Crystal & System & Functional & Remark & Result \\
\hline
amorphous In-Ga-Zn oxide (In:Ga:Zn = 1:4:1) & O atom (neighbours Ga at 1.86 Å (which has 5 O), Ga at 1.88 Å (3 O), In at 2.08 Å (5 O); 3.38 Å from the defect) at an O vacancy holding one H (charge 0; as H on metal; the missing O was bonded to 1 In, 1 Ga and 1 Zn; nearest metals Ga at 1.7 Å, In at 1.8 Å, Zn at 2.1 Å, Ga at 3.5 Å and Zn at 3.6 Å) & LAK on r²SCAN geometries & a learned potential made the glass; it may ionize in a larger cell; this form is never the stable one in HSE06 & spin-up minus spin-down s-electron count in the atomic PAW sphere 0.005 electrons; p-orbital spin population in the atom's PAW sphere 0.039 electrons \\
a-InGaZnO$_4$ (cooling rate 270 K/ps) & In atom (neighbours O at 2.04, 2.05, 2.06 and 2.11 Å; nearest metal Zn at 3.11 Å; 4.25 Å from the defect) at an O vacancy (charge +1; the missing O was bonded to 2 In and 1 Ga; nearest metals Ga at 1.3 Å, In at 2.3 Å, In at 3.0 Å, Zn at 3.1 Å and Zn at 3.6 Å) & r²SCAN & a learned potential made the glass; it may ionize in a larger cell; this form is never the stable one in HSE06 & spin-up minus spin-down s-electron count in the atomic PAW sphere 0.005 electrons; p-orbital spin population in the atom's PAW sphere 0.001 electrons; d spin density integrated over the atom's PAW sphere 0.000 electrons \\
amorphous gallium zinc oxide with an atomic Ga:Zn ratio of 1:1 & Ga atom (neighbours O at 1.83, 1.84 and 1.96 Å; nearest metal Zn at 3.02 Å; 1.87 Å from the defect) with the most spin in its sphere at an O vacancy (charge +1; the missing O was bonded to 2 Ga and 1 Zn; nearest metals Ga at 1.9 Å, Zn at 1.9 Å, Ga at 2.5 Å, Zn at 3.0 Å and Ga at 3.4 Å) & LAK on r²SCAN geometries & a learned potential made the glass; this form is never the stable one in HSE06 & spin-up minus spin-down s-electron count in the atomic PAW sphere 0.091 electrons; p-orbital spin population in the atom's PAW sphere 0.096 electrons; d spin density integrated over the atom's PAW sphere 0.008 electrons \\
amorphous In-Ga-Zn oxide (In:Ga:Zn = 1:3:6) & Ga atom (neighbours O at 1.81, 1.84 and 1.90 Å; nearest metal Ga at 2.73 Å; 1.64 Å from the defect) with the most spin in its sphere at an O vacancy (charge +1; the missing O was bonded to 2 Ga and 1 Zn; nearest metals Ga at 1.6 Å, Ga at 1.8 Å, Zn at 2.5 Å, Ga at 3.4 Å and Zn at 3.5 Å) & LAK on r²SCAN geometries & a learned potential made the glass; this form is never the stable one in HSE06 & spin-up minus spin-down s-electron count in the atomic PAW sphere 0.051 electrons; p-orbital spin population in the atom's PAW sphere 0.088 electrons; d spin density integrated over the atom's PAW sphere 0.012 electrons \\
amorphous multicomponent oxide with In, Ga and Zn cations in a mole ratio of 5:1:6 & In atom (neighbours O at 2.05, 2.05 and 2.14 Å; nearest metal Zn at 3.34 Å; 1.96 Å from the defect) with the most spin in its sphere at an O vacancy holding one H (charge 0; as H on metal; the missing O was bonded to 2 In and 2 Zn; nearest metals In at 2.0 Å, Zn at 2.0 Å, In at 2.2 Å, Zn at 2.7 Å and Ga at 3.6 Å) & HSE06 on r²SCAN geometries & a learned potential made the glass; this form is never the stable one in HSE06 & spin-up minus spin-down s-electron count in the atomic PAW sphere 0.172 electrons; p-orbital spin population in the atom's PAW sphere 0.115 electrons; d spin density integrated over the atom's PAW sphere 0.000 electrons \\
amorphous In-Ga-Zn oxide (In:Ga:Zn = 1:2:1) & Zn atom (neighbours O at 1.94, 2.01, 2.05 and 2.19 Å; H at 1.78 Å; nearest metal Ga at 2.90 Å; 1.78 Å from the defect) at interstitial H (charge 0; as H on metal; nearest metals Zn at 1.8 Å, Ga at 2.2 Å, In at 3.2 Å, In at 3.3 Å and Ga at 3.3 Å) & LAK on r²SCAN geometries & a learned potential made the glass; the structure isn't a minimum in HSE06; this form is never the stable one in HSE06 & spin-up minus spin-down s-electron count in the atomic PAW sphere -0.012 electrons; p-orbital spin population in the atom's PAW sphere 0.003 electrons; d spin density integrated over the atom's PAW sphere 0.057 electrons \\
am-Ga$_2$O$_3$ & Ga atom (neighbours O at 1.80, 1.83, 1.85 and 1.90 Å; nearest metal Ga at 2.78 Å; 4.29 Å from the defect) at an O vacancy (charge +1; the missing O was bonded to 2 Ga; nearest metals Ga at 1.9 Å, Ga at 2.9 Å, Ga at 3.1 Å, Ga at 3.4 Å and Ga at 3.5 Å) & r²SCAN & a learned potential made the glass; this form is never the stable one in HSE06 & spin-up minus spin-down s-electron count in the atomic PAW sphere 0.001 electrons; p-orbital spin population in the atom's PAW sphere 0.001 electrons; d spin density integrated over the atom's PAW sphere 0.000 electrons \\
amorphous In-Ga-Zn oxide (In:Ga:Zn = 3:1:2) & In atom (neighbours O at 2.04, 2.13, 2.16, 2.26, 2.33 and 2.37 Å; nearest metal Zn at 3.03 Å; 3.87 Å from the defect) at interstitial H (charge 0; as H on metal; nearest metals Zn at 1.7 Å, Zn at 1.8 Å, Zn at 3.0 Å, In at 3.6 Å and In at 3.7 Å) & r²SCAN & a learned potential made the glass; the structure isn't a minimum in HSE06; this form is never the stable one in HSE06 & spin-up minus spin-down s-electron count in the atomic PAW sphere -0.002 electrons; p-orbital spin population in the atom's PAW sphere -0.001 electrons; d spin density integrated over the atom's PAW sphere 0.000 electrons \\
amorphous multicomponent oxide with In, Ga and Zn cations in a mole ratio of 3:2:1 & In atom (neighbours O at 2.09, 2.18, 2.19, 2.25, 2.30 and 2.37 Å; nearest metal Ga at 3.03 Å; 3.36 Å from the defect) at an O vacancy (charge +1; the missing O was bonded to 1 In, 1 Ga and 1 Zn; nearest metals In at 2.2 Å, Ga at 2.5 Å, Zn at 2.6 Å, Zn at 2.7 Å and In at 3.4 Å) & r²SCAN & a learned potential made the glass; it may ionize in a larger cell; this form is never the stable one in HSE06 & spin-up minus spin-down s-electron count in the atomic PAW sphere 0.008 electrons; p-orbital spin population in the atom's PAW sphere 0.001 electrons; d spin density integrated over the atom's PAW sphere 0.000 electrons \\
amorphous indium gallium oxide with an atomic In:Ga ratio of 3:1 & Ga atom (neighbours O at 1.85, 1.86 and 1.92 Å; nearest metal In at 3.16 Å; 1.8 Å from the defect) with the most spin in its sphere at an O vacancy (charge +1; the missing O was bonded to 2 In and 1 Ga; nearest metals Ga at 1.8 Å, In at 2.5 Å, In at 2.6 Å, Ga at 2.9 Å and In at 3.6 Å) & HSE06 on r²SCAN geometries & a learned potential made the glass; it may ionize in a larger cell; this form is never the stable one in HSE06 & spin-up minus spin-down s-electron count in the atomic PAW sphere 0.119 electrons; p-orbital spin population in the atom's PAW sphere 0.111 electrons; d spin density integrated over the atom's PAW sphere 0.004 electrons \\
amorphous multicomponent oxide with In, Ga and Zn cations in a mole ratio of 1:1:4 & In atom (neighbours O at 2.12, 2.15, 2.18 and 2.22 Å; nearest metal Zn at 3.06 Å; 1.7 Å from the defect) with the most spin in its sphere at an O vacancy (charge +1; the missing O was bonded to 2 In and 2 Zn; nearest metals In at 1.7 Å, Zn at 2.0 Å, Zn at 2.3 Å, Ga at 3.0 Å and In at 3.1 Å) & LAK on r²SCAN geometries & a learned potential made the glass; this form is never the stable one in HSE06 & spin-up minus spin-down s-electron count in the atomic PAW sphere 0.083 electrons; p-orbital spin population in the atom's PAW sphere 0.076 electrons; d spin density integrated over the atom's PAW sphere 0.007 electrons \\
amorphous gallium zinc oxide with an atomic Ga:Zn ratio of 5:1 & Ga atom (neighbours O at 1.82, 1.90 and 1.93 Å; H at 2.03 Å; nearest metal Ga at 2.87 Å; 1.67 Å from the defect) at an O vacancy holding one H (charge 0; as H on metal; the missing O was bonded to 3 Ga; nearest metals Ga at 1.3 Å, Ga at 1.7 Å, Ga at 2.8 Å, Ga at 3.3 Å and Ga at 3.5 Å) & LAK on r²SCAN geometries & a learned potential made the glass; this form is never the stable one in HSE06 & spin-up minus spin-down s-electron count in the atomic PAW sphere 0.031 electrons; p-orbital spin population in the atom's PAW sphere 0.040 electrons; d spin density integrated over the atom's PAW sphere 0.011 electrons \\
amorphous gallium zinc oxide with an atomic Ga:Zn ratio of 2:1 & Ga atom (neighbours O at 1.85, 1.86 and 1.92 Å; nearest metal Ga at 3.02 Å; 1.77 Å from the defect) with the most spin in its sphere at an O vacancy (charge +1; the missing O was bonded to 2 Ga and 2 Zn; nearest metals Ga at 1.8 Å, Zn at 2.1 Å, Ga at 2.4 Å, Zn at 2.5 Å and Ga at 3.4 Å) & LAK on r²SCAN geometries & a learned potential made the glass; this form is never the stable one in HSE06 & spin-up minus spin-down s-electron count in the atomic PAW sphere 0.160 electrons; p-orbital spin population in the atom's PAW sphere 0.126 electrons; d spin density integrated over the atom's PAW sphere -0.002 electrons \\
amorphous multicomponent oxide with In, Ga and Zn cations in a mole ratio of 4:1:1 & O atom (neighbours In at 2.08 Å (which has 4 O), In at 2.11 Å (6 O), Zn at 2.11 Å (4 O), In at 2.25 Å (6 O); 2.93 Å from the defect) at an O vacancy holding one H (charge 0; as H on metal; the missing O was bonded to 3 In and 1 Ga; nearest metals In at 1.8 Å, In at 1.9 Å, In at 2.5 Å, In at 3.3 Å and In at 3.4 Å) & HSE06 on r²SCAN geometries & a learned potential made the glass; it may ionize in a larger cell; this form is never the stable one in HSE06 & spin-up minus spin-down s-electron count in the atomic PAW sphere 0.008 electrons; p-orbital spin population in the atom's PAW sphere 0.079 electrons \\
amorphous multicomponent oxide with In, Ga and Zn cations in a mole ratio of 2:1:3 & O atom (neighbours Ga at 1.81 Å (which has 3 O), In at 2.12 Å (6 O), Ga at 2.12 Å (5 O); 5.46 Å from the defect) at an O vacancy holding one H (charge 0; as H on metal; the missing O was bonded to 1 In and 3 Zn; nearest metals Zn at 1.9 Å, Zn at 2.2 Å, In at 2.2 Å, Zn at 2.4 Å and Zn at 3.2 Å) & HSE06 on r²SCAN geometries & a learned potential made the glass; it may ionize in a larger cell; this form is never the stable one in HSE06 & spin-up minus spin-down s-electron count in the atomic PAW sphere 0.005 electrons; p-orbital spin population in the atom's PAW sphere 0.061 electrons \\
amorphous multicomponent oxide with In, Ga and Zn cations in a mole ratio of 1:1:2 & Zn atom (neighbours O at 1.95, 1.99, 2.06 and 2.12 Å; nearest metal Zn at 2.86 Å; 2.29 Å from the defect) at interstitial H (charge 0; as H on metal; nearest metals Zn at 1.7 Å, Zn at 2.3 Å, In at 2.7 Å, Ga at 2.7 Å and Zn at 3.0 Å) & LAK on r²SCAN geometries & a learned potential made the glass; this form is never the stable one in HSE06 & spin-up minus spin-down s-electron count in the atomic PAW sphere -0.004 electrons; p-orbital spin population in the atom's PAW sphere -0.004 electrons; d spin density integrated over the atom's PAW sphere 0.005 electrons \\
amorphous indium zinc oxide with an atomic In:Zn ratio of 1:5 & H atom (neighbours Zn at 1.67 Å (which has 4 O), Zn at 1.74 Å (3 O); nearest O at 2.39 and 2.40 Å) with the most spin in its sphere at interstitial H (charge 0; as H on metal; nearest metals Zn at 1.7 Å, Zn at 1.7 Å, Zn at 2.4 Å, Zn at 2.5 Å and Zn at 2.9 Å) & HSE06 on r²SCAN geometries & a learned potential made the glass; the structure isn't a minimum in HSE06; this form is never the stable one in HSE06 & spin-up minus spin-down s-electron count in the atomic PAW sphere 0.202 electrons \\
amorphous indium zinc oxide with an atomic In:Zn ratio of 1:3 & O atom (neighbours Zn at 1.97 Å (which has 4 O), Zn at 2.07 Å (5 O), In at 2.17 Å (6 O), In at 2.24 Å (6 O); H at 2.12 Å; 2.12 Å from the defect) at interstitial H (charge 0; as H on metal; nearest metals Zn at 1.7 Å, Zn at 2.1 Å, Zn at 2.8 Å, Zn at 3.0 Å and Zn at 3.1 Å) & HSE06 on r²SCAN geometries & a learned potential made the glass; the structure isn't a minimum in HSE06; this form is never the stable one in HSE06 & spin-up minus spin-down s-electron count in the atomic PAW sphere 0.007 electrons; p-orbital spin population in the atom's PAW sphere 0.101 electrons \\
amorphous gallium zinc oxide with an atomic Ga:Zn ratio of 1:2 & O atom (neighbours Ga at 1.90 Å (which has 3 O), Zn at 1.97 Å (4 O), Zn at 2.02 Å (4 O), Zn at 2.05 Å (4 O); 2.77 Å from the defect) at an O vacancy (charge +1; the missing O was bonded to 1 Ga and 3 Zn; nearest metals Ga at 1.7 Å, Zn at 1.8 Å, Zn at 2.6 Å, Zn at 2.6 Å and Zn at 3.5 Å) & LAK on r²SCAN geometries & a learned potential made the glass; this form is never the stable one in HSE06 & spin-up minus spin-down s-electron count in the atomic PAW sphere 0.007 electrons; p-orbital spin population in the atom's PAW sphere 0.062 electrons \\
amorphous In-Ga oxide (In:Ga = 2:1) & In atom (neighbours O at 2.09, 2.10, 2.10, 2.18 and 2.24 Å; nearest metal Ga at 3.06 Å; 2.33 Å from the defect) at an O vacancy (charge +1; the missing O was bonded to 3 In; nearest metals In at 1.9 Å, In at 2.1 Å, In at 2.3 Å, In at 3.4 Å and In at 3.4 Å) & HSE06 on r²SCAN geometries & a learned potential made the glass; this form is never the stable one in HSE06 & spin-up minus spin-down s-electron count in the atomic PAW sphere 0.003 electrons; p-orbital spin population in the atom's PAW sphere 0.000 electrons; d spin density integrated over the atom's PAW sphere 0.001 electrons \\
amorphous gallium zinc oxide with an atomic Ga:Zn ratio of 1:5 & Zn atom (neighbours O at 1.94, 2.02 and 2.02 Å; nearest metal Zn at 2.73 Å; 1.82 Å from the defect) at an O vacancy (charge +1; the missing O was bonded to 1 Ga and 2 Zn; nearest metals Zn at 1.7 Å, Zn at 1.8 Å, Ga at 2.5 Å, Zn at 2.7 Å and Zn at 2.8 Å) & LAK on r²SCAN geometries & a learned potential made the glass; this form is never the stable one in HSE06 & spin-up minus spin-down s-electron count in the atomic PAW sphere 0.045 electrons; p-orbital spin population in the atom's PAW sphere 0.052 electrons; d spin density integrated over the atom's PAW sphere 0.013 electrons \\
amorphous In-Zn oxide (In:Zn = 5:1) & Zn atom (neighbours O at 1.90, 2.00, 2.07 and 2.07 Å; nearest metal In at 2.87 Å; 2.81 Å from the defect) at interstitial H (charge 0; as H on metal; nearest metals Zn at 1.9 Å, Zn at 2.8 Å, Zn at 3.0 Å, In at 3.0 Å and In at 3.1 Å) & r²SCAN & a learned potential made the glass; this form is never the stable one in HSE06 & spin-up minus spin-down s-electron count in the atomic PAW sphere -0.002 electrons; p-orbital spin population in the atom's PAW sphere -0.002 electrons; d spin density integrated over the atom's PAW sphere 0.000 electrons \\
amorphous In-Ga-Zn oxide (In:Ga:Zn = 2:1:1) & Ga atom (neighbours O at 1.83, 1.87, 1.87 and 1.92 Å; nearest metal In at 2.94 Å; 2.84 Å from the defect) at an O vacancy holding two H (charge +1; as two H on metals; the missing O was bonded to 1 In, 1 Ga and 1 Zn; nearest metals Zn at 1.7 Å, Ga at 2.0 Å, In at 2.3 Å, Ga at 2.8 Å and Zn at 3.6 Å) & HSE06 on r²SCAN geometries & a learned potential made the glass; the structure isn't a minimum in HSE06; this form is never the stable one in HSE06 & spin-up minus spin-down s-electron count in the atomic PAW sphere -0.001 electrons; p-orbital spin population in the atom's PAW sphere -0.002 electrons; d spin density integrated over the atom's PAW sphere 0.001 electrons \\
amorphous indium zinc oxide with an atomic In:Zn ratio of 1:2 & In atom (neighbours O at 2.08, 2.08, 2.15, 2.18 and 2.23 Å; nearest metal Zn at 3.10 Å; 4.15 Å from the defect) at an O vacancy (charge +1; the missing O was bonded to 2 In and 2 Zn; nearest metals In at 1.7 Å, Zn at 2.2 Å, Zn at 2.5 Å, In at 2.6 Å and Zn at 2.9 Å) & r²SCAN & a learned potential made the glass; it may ionize in a larger cell; this form is never the stable one in HSE06 & spin-up minus spin-down s-electron count in the atomic PAW sphere 0.002 electrons; p-orbital spin population in the atom's PAW sphere 0.001 electrons; d spin density integrated over the atom's PAW sphere 0.001 electrons \\
amorphous multicomponent oxide with In, Ga and Zn cations in a mole ratio of 2:1:2 & O atom (neighbours Ga at 1.86 Å (which has 4 O), Ga at 1.86 Å (3 O), In at 2.18 Å (6 O); 5.42 Å from the defect) at an O vacancy holding one H (charge 0; as H on metal; the missing O was bonded to 2 In and 2 Zn; nearest metals Zn at 1.9 Å, In at 2.1 Å, In at 2.3 Å, Zn at 2.4 Å and Ga at 2.7 Å) & r²SCAN & a learned potential made the glass; it may ionize in a larger cell; this form is never the stable one in HSE06 & spin-up minus spin-down s-electron count in the atomic PAW sphere 0.007 electrons; p-orbital spin population in the atom's PAW sphere 0.056 electrons \\
amorphous indium gallium oxide with an atomic In:Ga ratio of 1:1 & In atom (neighbours O at 1.99, 2.05, 2.07 and 2.13 Å; nearest metal In at 3.17 Å; 3.59 Å from the defect) at an O vacancy holding one H (charge 0; as H on metal; the missing O was bonded to 3 In; nearest metals In at 1.9 Å, In at 2.1 Å, Ga at 3.2 Å, In at 3.3 Å and In at 3.5 Å) & r²SCAN & a learned potential made the glass; it may ionize in a larger cell; this form is never the stable one in HSE06 & spin-up minus spin-down s-electron count in the atomic PAW sphere 0.003 electrons; p-orbital spin population in the atom's PAW sphere 0.001 electrons; d spin density integrated over the atom's PAW sphere 0.000 electrons \\